Calculated properties

Q: What does DD-RSH-CAM give for the Cu_{Bi} defect in BiSbTe3 [P2/m, #10] (an ordered alloy) (remark: a further charge may be stable; this method missed its lab check)?
A: The maximum stable charge state is 0.00 e and the lowest stable defect charge state is -2 e.